Computed values

crystal, space group, case, functional, remark, result
CaMgGa3, I-4m2, "(100) facet, film thickness 4.2 Å", r²SCAN+D4, -, work function 3.4 eV
IrSn2, Fm-3m, "Li-on-Sn substitution, sublattice concentration 1/16", PET-OMat-S (machine-learned potential), -, substitution energy 0.0 eV
Y4Ag4Se3STe4, Cm, -, PBEsol, -, computed band gap 1.5 eV
Mg3Sc3Pd2Au, P-62m, -, PBEsol, -, bulk modulus 86 GPa
NiCO5, P1, -, r²SCAN+rVV10, "doubtful: the run may have ended in a false, metastable or unconverged electronic or spin state", mean electron effective mass 4.43 electron masses
ε-HFeO2, -, "(100) facet, film thickness 8.3 Å", LDA, -, density of states within about 0.2 eV of the Fermi level 0.853 states/eV per atom; spin polarisation near the Fermi level -40.78 %; largest spin moment on one atom 3.533 μB
caesium carbonate, P2_1/c, "P-on-O substitution (site 1 of 3), sublattice concentration 1/12", HSE06, -, computed gap between filled and empty levels 2.028 eV; net spin moment of the cell 1 μB; largest spin moment on one atom 0.194 μB
chalcopyrite zinc silicon arsenide, I-42d, "Ni-on-Si substitution, sublattice concentration 1/10", r2SCAN, -, lattice constant a 5.554 Å; lattice constant c 11.06 Å; mean distance from the doped site to its 4 nearest neighbours 2.293 Å; change in volume per atom -0.629 %
melilite-type Ba2FeGe2O7, -, -, HLE16, -, largest spin moment on one atom 3.607 μB
CaScCu2Ge2, P-3m1, -, PBEsol, -, formation energy -0.6 eV per atom
CrPO5, Cc, "neutral O vacancy (site 1 of 5), simulation box of 28 atoms", HSE06, -, computed widest gap near the Fermi level 1.653 eV; computed gap between filled and empty levels 1.653 eV; net spin moment of the cell 6 μB; largest spin moment on one atom 2.389 μB
MgZnGa2Al2O8, Imm2, "neutral O vacancy (next to 2 Al, 1 Ga and 1 Mg), 28-atom cell, μi = μi(pure element)", PBEsol, -, formation energy 6.1 eV